Compound  Symmetry  Method  Remark  Piezoelectric stress constant (e14) [C m⁻²]  Piezoelectric stress constant (e16) [C m⁻²]  Piezoelectric stress constant (e21) [C m⁻²]  Piezoelectric stress constant (e22) [C m⁻²]  Piezoelectric stress constant (e23) [C m⁻²]  Piezoelectric stress constant (e25) [C m⁻²]
ordered BaGe₀.₅Si₁.₅O₅  P2₁, monoclinic  r2SCAN meta-GGA  signs depend on the cell's orientation  0.01  0.02  0.01  -0.04  -0.02  0.03